Simulation summary

compound; space group; system; method; remark; work function Φ [eV]
PSb; No. 160; nanosheet, 5 ML; LDA; doubtful; 4.14
Co2NiPd3(11-20) surface; No. 156; 6.6 Å thick; r2SCAN; -; 4.52
HfSeTe; No. 8; nanosheet, 2 ML; vdW-DF-cx; doubtful; 4.95
InSn(001) surface; No. 59; 20.1 Å thick; PBEsol; -; 4.04
La3Ir; -; (100) film, about 11 Å thick, with Y for the outermost La; r2SCAN; -; 3.03
AuPt2Ru(11-20) surface; No. 166; 5.5 Å thick; PBEsol; -; 5.17
LaYAgCu; -; (110) film, about 8 Å thick, with Cd for the outermost Ag; LDA; -; 3.55
CuNbPt; -; film with its surfaces parallel to the (11-20) planes, t ≈ 9 Å, outermost Cu atoms replaced with Li; PBEsol; -; 4.34
CY3(010) surface; No. 71; 5.0 Å thick; PBEsol; -; 2.81
As2TiZr(11-20) surface; No. 164; 7.4 Å thick; LDA; -; 4.37
Ge2Hf2Ni(010) surface; No. 12; 3.9 Å thick; r2SCAN; -; 4.42
NpS(110) surface; No. 225; 9.6 Å thick; PBEsol+SOC; -; 2.77
TiAgCuAl; P4mm; (110) surface, 8.0 Å film; r2SCAN; -; 4.08
Pd2Sc3Zn3(10-10) surface; No. 189; 17.9 Å thick; HISS+SOC; -; 3.29
ZrNb2Mo2; -; (001) film, about 9 Å thick (on the ordered crystal's own axes), with Cr for the outermost Mo; HSE06; doubtful; 4.03
Mn2Nb(10-10) surface; No. 194; 12.4 Å thick; LDA; -; 3.95